First-principles data

wurtzite AlN (No. 186), (H<sub>i</sub>–C<sub>N</sub>) defect complex, charge +4, C1 symmetry / HSE06 at r2SCAN's lattice (remark: the structure may be metastable in r2SCAN) / H-C bond distance at the defect site: 1.078 Å